DFT results

With vdW-DF-cx, we obtain for Cs2Rb2Cd4Sb3As (I4mm) (remark: doubtful: it includes the strain energy of another functional's geometry) an E_mix (ref. CsRbCd2Sb2 and CsRbCd2As2, both P4mm) of 8.502 meV/atom.